MgZnO2 (P4/mmm) by r²SCAN => volume 9.5 Å³/atom
orthorhombic CsPbBrCl2 (Pmn21, #31) by MS2 => effective mass of electrons 0.82 mₑ
Heusler Ru2FeSn, (110) surface, 8.7 Å thin film by r²SCAN => electronic DOS in a window of about ±0.2 eV centered on the Fermi energy 0.644 states/eV per atom, electron spin polarization in an energy window around EF 18.25 %, largest atomic spin magnetic moment 3.266 Bohr magnetons
trigonal Zr2VN3 (P-3m1, #164), point defect Ti_Zr (site 1 of 2), 25% Ti doping by GGA-PBE => a 3.112 Å, c 15.10 Å, average distance from the dopant site to its 6 nearest neighbors 2.153 Å, change in average atomic volume -4.308 %
gamma-SnF2 (P41212, #92), (001) surface, 6.2 Å thin film by HSE06@PBE => computed Eg 4.00 eV
MgZnSe2, (11-20)-oriented film, thickness ≈ 8 Å, Te substituted for the outermost Se by HSE06@PBE => computed Eg 3.28 eV
BiSbSeTe2, point defect V_Sb⁰ in a sheet, supercell size: 35 atoms by GGA-PBE => E_vac − EF 5.24 eV
orthorhombic Si5C (Imm2, #44), (100) surface, 7.1 Å thin film by WC (remark: doubtful: it includes the strain energy of another functional's geometry) => surface energy γ 1.48 J m⁻²
tetragonal SrCu2O2 (I41/amd, #141), point defect N_O, 25% N doping by PBE+D3 (remark: doubtful: the moment doesn't fit the electron count, so bands are partly filled on this k-mesh) => net spin magnetic moment per cell 0.882 Bohr magnetons, largest atomic spin magnetic moment 0.262 Bohr magnetons
orthorhombic MnZnF2Cl2 (Cmmm, #65), (100) surface, 10.2 Å thin film by PET-OMat-S (machine-learned potential) => surface energy γ 0.22 J m⁻²
monoclinic SnGeS2Se2 (Cm, #8), freestanding sheet, 2-layer by LDA => electron affinity (EA) 5.91 eV
rhombohedral NaSbSeTe (R3m, #160), (11-20) surface, 6.3 Å thin film by HSE06@PBE => electron affinity (EA) 3.77 eV
rhombohedral ScTaC2 (R-3m, #166), (11-20) surface, 9.5 Å thin film by GGA-PBEsol => surface energy γ 3.37 J m⁻²
trigonal VSiC2 (P3m1, #156) by r²SCAN => a 3.114 Å, c 10.38 Å
tetragonal Sr2TiSnO6 (I4/m, #87) by GGA-PBE => a 5.655 Å, c 8.117 Å
trigonal Co2NiSi6 (P-3m1, #164), (11-20) surface, 3.8 Å thin film by r²SCAN => mean nearest-neighbor separation 2.267 Å, vertical distance between the film's topmost and bottommost nuclei 2.081 Å, shortest interatomic distance 2.248 Å
rhombohedral PbCdTe2 (R3m, #160), freestanding sheet, 2-layer by HSE06@PBE => computed minimum vertical band gap 1.298 eV
tetragonal SnPbS2 (P4/mmm, #123) by SevenNet-l3i5 (machine-learned potential) => highest Γ-point phonon frequency of the simulation cell 118.6 cm⁻¹
monoclinic Bi2Sb2STe5 (Cm, #8), point defect Pb_Sb (site 1 of 2), 1 in every 6 substituted by revTPSS => computed widest DOS gap near the Fermi level EF 0.368 eV, computed HOMO-LUMO energy gap ΔEHL 0.000 eV
monoclinic YAuH2O4 (Pm, #6) by GGA-PBE => volume 11.1 Å³/atom
tetragonal MoO2, (001) surface, 8.0 Å thin film by GGA-PBEsol (remark: doubtful: a missing or small moment may come from starting with too little spin, or none) => electronic DOS in a window of about ±0.2 eV centered on the Fermi energy 0.582 states/eV per atom
Pb6S5Se (C2/m) by r²SCAN (remark: doubtful: it includes the strain energy of another functional's geometry) => formation energy per atom -0.68 eV per atom
1T-PtSe2, freestanding sheet, 4-layer by GGA-PBEsol => E_vac − EF 4.82 eV
hexagonal ZrS (P63/mmc, #194), (10-10) surface, 8.7 Å thin film by r²SCAN+SOC (remark: doubtful: it includes the strain energy of another functional's geometry) => surface energy γ 1.28 J m⁻²